When an F atom (in C2F3O2; bonded to C; accepting an H bond from O; one of 3 alike) of the adsorbed product of the step OH* + CF3COOH → O2CCF3* + H2O on hydroxylated α-Al₂O₃(0001) termination with 15.3 μ-OH/nm² (coverage 0.73 × 10¹⁴ cm⁻²) is calculated with r2SCAN ΔSCF on r2SCAN+rVV10 geometries (remark: its lab check passed, but had no case like this; the product may have lower forms), the F 1s core-level binding energy (CLBE, from the surface's pre-adsorption vacuum level, aligned to one measured peak) is 692.52 eV.